DFT results

r2SCAN run on (101)-oriented Ag2 Ca3 Zn1 surface (space group P4/mmm), thickness t = 13.8 Å finished: work function = 3.10 eV